{"compound": "ordered Ge2.5Si2.5C2", "space_group": "R3m", "system": "at 4 GPa", "method": "DFT (r2SCAN)", "lattice constant a [angstrom]": 3.375, "unit-cell edge length c [angstrom]": 62.45, "density [g/cm^3]": 4.460, "avg. NN distance rNN [angstrom]": 2.021, "distance from germanium to the closest atom in its first coordination shell [angstrom]": 1.963, "longest Ge–neighbour distance in the first coordination sphere [angstrom]": 2.350}
{"compound": "Ga6Al2Se5S3", "space_group": "P3m1", "system": "at 2 GPa", "method": "HSE06+D3", "lattice constant a [angstrom]": 3.648, "unit-cell edge length c [angstrom]": 31.03, "density [g/cm^3]": 4.474, "avg. NN distance rNN [angstrom]": 2.387, "distance from aluminum to the closest atom in its first coordination shell [angstrom]": 2.319, "longest Al–neighbour distance in the first coordination sphere [angstrom]": 2.484}
{"compound": "Ga2SSe2", "space_group": "Cc", "method": "DFT-PBEsol", "lattice constant a [angstrom]": 11.45, "cell length b [angstrom]": 6.555, "unit-cell edge length c [angstrom]": 7.315, "density [g/cm^3]": 4.647, "β (conventional cell) [deg]": 120.9}
{"compound": "Ta2Mn3Al", "space_group": "Cmmm", "system": "-1.2% biaxial strain in the (001) plane", "method": "DFT-PBEsol", "lattice constant a [angstrom]": 4.140, "cell length b [angstrom]": 12.48, "unit-cell edge length c [angstrom]": 3.061, "density [g/cm^3]": 11.63, "avg. NN distance rNN [angstrom]": 2.551, "distance from aluminum to the closest atom in its first coordination shell [angstrom]": 2.574}
{"compound": "BaOsGeO6", "space_group": "P312", "method": "hybrid DFT (HSE06)", "lattice constant a [angstrom]": 5.170, "unit-cell edge length c [angstrom]": 5.619, "density [g/cm^3]": 6.335, "avg. NN distance rNN [angstrom]": 1.992, "distance from barium to the closest atom in its first coordination shell [angstrom]": 2.762, "longest Ba–neighbour distance in the first coordination sphere [angstrom]": 2.762}
{"compound": "Sr3MoO6", "space_group": "P2_1/c", "system": "+1% biaxial strain in the (100) plane", "method": "DFT (r2SCAN)", "lattice constant a [angstrom]": 5.804, "cell length b [angstrom]": 6.139, "unit-cell edge length c [angstrom]": 10.28, "density [g/cm^3]": 5.064, "avg. NN distance rNN [angstrom]": 2.094, "distance from oxygen to the closest atom in its first coordination shell [angstrom]": 1.928}
{"compound": "Ac2SeTeF2", "space_group": "P-3m1", "method": "hybrid DFT (HSE06)", "lattice constant a [angstrom]": 4.403, "unit-cell edge length c [angstrom]": 8.813, "density [g/cm^3]": 7.842, "avg. NN distance rNN [angstrom]": 2.815}
{"compound": "SrMn2N3", "space_group": "Cmcm", "system": "-2.25% biaxial strain in the (010) plane", "method": "DFT (r2SCAN)", "lattice constant a [angstrom]": 7.290, "cell length b [angstrom]": 9.743, "unit-cell edge length c [angstrom]": 4.574, "density [g/cm^3]": 4.897, "avg. NN distance rNN [angstrom]": 1.973, "distance from manganese to the closest atom in its first coordination shell [angstrom]": 1.759}